formula & symmetry & case & theory & remark & result \\
\hline
a-GaZnO (Ga:Zn = 5:1) & - & Ga atom (with a share of the trapped electrons; neighbours O at 1.85, 1.88 and 1.91 Å; nearest metal Ga at 2.48 Å; 3.45 Å from the defect) at interstitial H (charge -1; as a hydroxyl; nearest metals Ga at 2.6 Å, Zn at 2.7 Å, Ga at 3.1 Å, Ga at 3.2 Å and Ga at 3.3 Å) & r2SCAN ΔSCF & not checked against measurements; a learned potential made the glass; metals trap two of the electrons, and in HSE06 such forms are almost never as stable as charge +1; includes a lasting rearrangement of the glass; without the cell's charged background, about 0.2 eV higher per unit of positive charge & Ga 2p core-level binding energy shift relative to the Ga average in the defect-free film -0.52 eV \\
amorphous Ga-Zn oxide (Ga:Zn = 2:1) & - & Ga atom (neighbours O at 1.82, 1.90 and 1.91 Å; H at 1.58 Å; nearest metal Ga at 3.23 Å; 1.58 Å from the defect) at an O vacancy holding two H (charge 0; as two H on metals; the missing O was bonded to 3 Ga; nearest metals Ga at 1.9 Å, Ga at 2.0 Å, Ga at 2.4 Å, Ga at 3.3 Å and Ga at 3.4 Å) & r2SCAN ΔSCF & not checked against measurements; a learned potential made the glass & Ga 2p core-level binding energy shift relative to the Ga average in the defect-free film 0.35 eV \\
a-InGaZnO4 obtained at a quenching rate of 3 K ps⁻¹ & - & Ga atom (neighbours O at 1.86, 1.86 and 1.87 Å; H at 1.54 Å; nearest metal Zn at 2.85 Å; 1.54 Å from the defect) at an O vacancy holding one H (charge -1; as H on metal; the missing O was bonded to 2 Ga and 1 Zn; nearest metals Ga at 1.6 Å, Zn at 1.7 Å, Ga at 2.1 Å, Ga at 3.1 Å and Zn at 3.5 Å) & LAK ΔSCF on r2SCAN geometries & not checked against measurements; a learned potential made the glass; it may ionize in a larger cell; metals trap two of the electrons, and in HSE06 such forms are almost never as stable as charge +1; without the cell's charged background, about 0.2 eV higher per unit of positive charge & Ga 2p core-level binding energy shift relative to the Ga average in the defect-free film -0.28 eV \\
amorphous In-Ga-Zn oxide (In:Ga:Zn = 1:3:6) & - & Ga atom (with a share of the trapped electrons; neighbours O at 1.97, 1.97 and 1.98 Å; H at 1.88 Å; nearest metal Zn at 2.37 Å; 1.82 Å from the defect) at an O vacancy holding one H (charge -1; as H on metal; the missing O was bonded to 2 Ga and 1 Zn; nearest metals Ga at 1.8 Å, Zn at 2.0 Å, Ga at 2.4 Å, Zn at 2.5 Å and Zn at 3.1 Å) & HSE06 ΔSCF on r2SCAN geometries & not checked against measurements; a learned potential made the glass; it may ionize in a larger cell; metals trap two of the electrons, and in HSE06 such forms are almost never as stable as charge +1; without the cell's charged background, about 0.2 eV higher per unit of positive charge & Ga 2p core-level binding energy shift relative to the Ga average in the defect-free film -0.86 eV \\
non-crystalline In–Ga–Zn oxide with [In]:[Ga]:[Zn] = 2:1:1 & - & Ga atom (neighbours O at 1.85, 1.87, 1.93, 1.97 and 2.02 Å; nearest metal Ga at 2.99 Å), quenched structure 2, no defects & r2SCAN ΔSCF & not checked against measurements; a learned potential made the glass & Ga 2p core-level binding energy shift relative to the Ga average in the defect-free film -0.15 eV \\
a-InGaO (In:Ga = 1:5) & - & Ga atom (with a share of the trapped electrons; neighbours O at 1.91, 1.92 and 1.93 Å; nearest metal Ga at 2.46 Å; 1.52 Å from the defect) at an O vacancy (charge 0; the missing O was bonded to 3 Ga; nearest metals Ga at 1.5 Å, Ga at 1.6 Å, Ga at 2.2 Å, Ga at 3.5 Å and Ga at 3.9 Å) & r2SCAN ΔSCF & not checked against measurements; a learned potential made the glass & Ga 2p core-level binding energy shift relative to the Ga average in the defect-free film -0.60 eV \\
GaN capped with SiO2 on its polar surfaces & - & Ga atom (bonded to 4 N at 1.90 to 1.93 Å; 1.9 Å from the defect's centre; 1.5 Å into the GaN from the interface at the N face (000-1) of GaN) at an N dangling bond (backed by three Ga) (charge 0; spin moment 1 μB; 1.0 Å into the GaN from the interface at the N face (000-1) of GaN) in a stack & HSE06 ΔSCF & atoms' shifts narrowly missed their lab check; one small model of the interface; the mean of any spin-split line & defect-induced shift in the Ga 2p binding energy of the same atom -0.05 eV \\
a-InGaO (In:Ga = 3:1) & - & Ga atom (neighbours O at 1.81, 1.85 and 1.86 Å; H at 1.64 Å; nearest metal In at 3.07 Å; 1.63 Å from the defect) at an O vacancy holding one H (charge -1; as H on metal; the missing O was bonded to 3 In and 1 Ga; nearest metals Ga at 1.6 Å, In at 2.3 Å, In at 2.6 Å, In at 3.0 Å and In at 3.6 Å) & HSE06 ΔSCF on r2SCAN geometries & not checked against measurements; a learned potential made the glass; it may ionize in a larger cell; metals trap two of the electrons, and in HSE06 such forms are almost never as stable as charge +1; without the cell's charged background, about 0.2 eV higher per unit of positive charge & Ga 2p core-level binding energy shift relative to the Ga average in the defect-free film 0.05 eV \\
a-GaZnO (Ga:Zn = 1:2) & - & Ga atom (with a share of the trapped electrons; neighbours O at 1.88, 1.89 and 1.90 Å; nearest metal Ga at 2.56 Å; 1.6 Å from the defect) at an O vacancy (charge 0; the missing O was bonded to 2 Ga and 1 Zn; nearest metals Ga at 1.6 Å, Ga at 1.6 Å, Zn at 2.9 Å, Zn at 3.4 Å and Zn at 3.4 Å) & LAK ΔSCF on r2SCAN geometries & not checked against measurements; a learned potential made the glass; includes a lasting rearrangement of the glass & Ga 2p core-level binding energy shift relative to the Ga average in the defect-free film -0.22 eV \\
non-crystalline In–Ga–Zn oxide with [In]:[Ga]:[Zn] = 1:3:2 & - & Ga atom (neighbours O at 1.88, 1.88, 1.95 and 2.02 Å; H at 1.71 Å; nearest metal In at 3.01 Å; 1.71 Å from the defect) at an O vacancy holding one H (charge +1; as H on metal; the missing O was bonded to 1 In and 2 Ga; nearest metals Ga at 1.8 Å, In at 2.1 Å, Ga at 2.8 Å, Ga at 3.2 Å and Ga at 3.2 Å) & r2SCAN ΔSCF & not checked against measurements; a learned potential made the glass; without the cell's charged background, about 0.2 eV higher per unit of positive charge & Ga 2p core-level binding energy shift relative to the Ga average in the defect-free film 0.03 eV \\
non-crystalline In–Ga–Zn oxide with [In]:[Ga]:[Zn] = 1:1:4 & - & Ga atom (neighbours O at 1.85, 1.87 and 1.89 Å; H at 1.56 Å; nearest metal In at 2.83 Å; 1.56 Å from the defect) at an O vacancy holding one H (charge -1; as H on metal; the missing O was bonded to 1 Ga and 3 Zn; nearest metals Ga at 1.7 Å, Zn at 2.0 Å, Zn at 2.5 Å, Zn at 2.6 Å and Zn at 3.3 Å) & LAK ΔSCF on r2SCAN geometries & not checked against measurements; a learned potential made the glass; it may ionize in a larger cell; metals trap two of the electrons, and in HSE06 such forms are almost never as stable as charge +1; includes a lasting rearrangement of the glass; without the cell's charged background, about 0.2 eV higher per unit of positive charge & Ga 2p core-level binding energy shift relative to the Ga average in the defect-free film 0.23 eV \\
a-GaZnO (Ga:Zn = 1:5) & - & Ga atom (neighbours O at 1.81, 1.84 and 1.91 Å; H at 1.59 Å; nearest metal Zn at 2.87 Å; 1.59 Å from the defect) at an O vacancy holding two H (charge 0; as two H on metals; the missing O was bonded to 2 Ga and 1 Zn; nearest metals Ga at 1.7 Å, Zn at 1.9 Å, Ga at 2.9 Å, Zn at 3.4 Å and Zn at 3.6 Å) & HSE06 ΔSCF on r2SCAN geometries & not checked against measurements; a learned potential made the glass; includes a lasting rearrangement of the glass & Ga 2p core-level binding energy shift relative to the Ga average in the defect-free film 0.13 eV \\
β-Ga2O3 & C2/m & H_i–V_Ga, charge -2, on the Ga site with 4 O at 1.84 to 1.87 Å, the Ga site with 4 O at 1.84 to 1.87 Å and the Ga site with 4 O at 1.84 to 1.87 Å, atom: Ga with 6 O at 1.94 to 2.02 Å, part of the defect & r2SCAN ΔSCF & such values missed their lab check, which had only other elements & Ga 2p core-level binding energy shift relative to the average over Ga sites in the perfect crystal -0.74 eV; initial-state term of ΔEB(Ga 2p) (reference: mean over Ga sites in the perfect lattice) -0.75 eV; final-state contribution to the Ga 2p core-level shift relative to the average over Ga sites in the perfect crystal 0.01 eV \\
α-quartz O2Si & P3221 & P_Si–Ga_Si, charge 0, atom: Ga with 4 O at 1.78 to 1.90 Å, part of the defect & HSE06 ΔSCF on r2SCAN geometries & such values missed their lab check, which had only other elements & Ga 2p binding energy minus that of gallium substituting for silicon in charge state -1 1.36 eV \\
wurtzite GaN & P63mc & interstitial Ru, charge +2, atom: Ga with 4 N at 1.82 to 2.09 Å and 1 Ru at 2.30 Å, 2.3 Å from the defect & r2SCAN ΔSCF & such values missed their lab check, which had only other elements & binding-energy shift of the Ga 2p photoemission peak from its position in the defect-free material 1.33 eV; initial-state term of ΔEB(Ga 2p) (defective minus perfect crystal) 1.49 eV; final-state relaxation contribution to the Ga 2p BE shift from the perfect-lattice value -0.16 eV \\
a-InGaO (In:Ga = 2:1) & - & Ga atom (neighbours O at 1.83, 1.93, 2.03 and 2.11 Å; H at 1.62 Å; nearest metal In at 3.10 Å; 1.62 Å from the defect) at an O vacancy holding two H (charge 0; as two H on metals; the missing O was bonded to 3 In and 1 Ga; nearest metals Ga at 1.9 Å, In at 2.2 Å, In at 2.3 Å, In at 2.5 Å and In at 3.4 Å) & r2SCAN ΔSCF & not checked against measurements; a learned potential made the glass & Ga 2p core-level binding energy shift relative to the Ga average in the defect-free film -0.19 eV \\
a-InGaO (In:Ga = 1:1) & - & Ga atom (neighbours O at 1.89, 1.90, 1.92 and 2.05 Å; H at 1.71 Å; nearest metal Ga at 3.09 Å; 1.71 Å from the defect) at interstitial H (charge -1; as H on metal; nearest metals Ga at 1.7 Å, In at 2.0 Å, Ga at 3.3 Å, In at 3.3 Å and In at 3.4 Å) & r2SCAN ΔSCF & not checked against measurements; a learned potential made the glass; usually not the lowest form at this charge; without the cell's charged background, about 0.2 eV higher per unit of positive charge & Ga 2p core-level binding energy shift relative to the Ga average in the defect-free film -0.08 eV \\
a-GaZnO (Ga:Zn = 1:1) & - & Ga atom (neighbours O at 1.80, 1.83, 1.85 and 1.86 Å; nearest metal Zn at 2.89 Å), quenched structure 1, no defects & r2SCAN ΔSCF & not checked against measurements; a learned potential made the glass & Ga 2p core-level binding energy shift relative to the Ga average in the defect-free film -0.38 eV \\
non-crystalline In–Ga–Zn oxide with [In]:[Ga]:[Zn] = 2:2:1 & - & Ga atom (neighbours O at 1.86, 1.87, 1.89 and 1.91 Å; nearest metal Ga at 2.85 Å; 2.8 Å from the defect) at interstitial H (charge +1; as a hydroxyl; nearest metals Ga at 2.4 Å, Zn at 2.5 Å, Ga at 2.5 Å, Ga at 2.8 Å and In at 2.9 Å) & LAK ΔSCF on r2SCAN geometries & not checked against measurements; a learned potential made the glass; includes a lasting rearrangement of the glass; without the cell's charged background, about 0.2 eV higher per unit of positive charge & Ga 2p core-level binding energy shift relative to the Ga average in the defect-free film -0.10 eV \\
amorphous HfO2 on amorphous InGaZn4O7 & - & Ga atom (bonded to 3 O at 1.83 to 1.92 Å and 1 N at 1.91 Å; bonded to the added N; 0.5 Å into the amorphous InGaZn4O7 from the interface) at an O vacancy with added NH (charge 0; 1.2 Å into the amorphous InGaZn4O7 from the interface) in a stack & r2SCAN ΔSCF on HSE06 geometries & atoms' shifts narrowly missed their lab check; one small model of the interface & defect-induced shift in the Ga 2p binding energy of the same atom -0.14 eV \\
non-crystalline In–Ga–Zn oxide with [In]:[Ga]:[Zn] = 4:2:3 & - & Ga atom (with a share of the trapped electrons; neighbours O at 1.85, 1.85 and 1.87 Å; nearest metal In at 2.57 Å; 2.69 Å from the defect) at interstitial H (charge -1; as a hydroxyl; nearest metals Zn at 2.4 Å, Zn at 2.6 Å, Ga at 2.7 Å, In at 2.8 Å and In at 2.8 Å) & HSE06 ΔSCF on r2SCAN geometries & not checked against measurements; a learned potential made the glass; metals trap two of the electrons, and in HSE06 such forms are almost never as stable as charge +1; without the cell's charged background, about 0.2 eV higher per unit of positive charge & Ga 2p core-level binding energy shift relative to the Ga average in the defect-free film -0.58 eV \\
all-amorphous HfO2-on-InGa3Zn2O8 stack & - & Ga atom (bonded to 4 O at 1.82 to 1.86 Å; 6.5 Å into the amorphous InGa3Zn2O8 from the interface) in a stack & PBEsol ΔSCF on HSE06 geometries & atoms' shifts narrowly missed their lab check; one small model of the interface & Ga 2p BE shift (reference: mean peak position inside the amorphous InGa3Zn2O8 film) 0.02 eV; Ga 2p XPS shift (initial-state part, referenced to the average peak position inside the amorphous InGa3Zn2O8 film) 0.03 eV; final-state term of ΔEB(Ga 2p) relative to the mean line inside the a-InGa3Zn2O8 -0.01 eV \\
non-crystalline In–Ga–Zn oxide with [In]:[Ga]:[Zn] = 2:3:1 & - & Ga atom (with a share of the trapped electrons; neighbours O at 1.94, 2.01 and 2.05 Å; nearest metal In at 2.68 Å; 1.8 Å from the defect) at an O vacancy holding one H (charge -1; as H on metal; the missing O was bonded to 1 In and 2 Ga; nearest metals Ga at 1.8 Å, Ga at 1.8 Å, In at 2.1 Å, Ga at 3.6 Å and Ga at 3.6 Å) & HSE06 ΔSCF on r2SCAN geometries & not checked against measurements; a learned potential made the glass; it may ionize in a larger cell; metals trap two of the electrons, and in HSE06 such forms are almost never as stable as charge +1; without the cell's charged background, about 0.2 eV higher per unit of positive charge & Ga 2p core-level binding energy shift relative to the Ga average in the defect-free film -0.57 eV \\
non-crystalline In–Ga–Zn oxide with [In]:[Ga]:[Zn] = 2:1:3 & - & Ga atom (neighbours O at 1.86, 1.91, 1.96, 1.99 and 2.02 Å; nearest metal Ga at 2.94 Å), quenched structure 1, no defects & HSE06 ΔSCF on r2SCAN geometries & not checked against measurements; a learned potential made the glass & Ga 2p core-level binding energy shift relative to the Ga average in the defect-free film 0.03 eV \\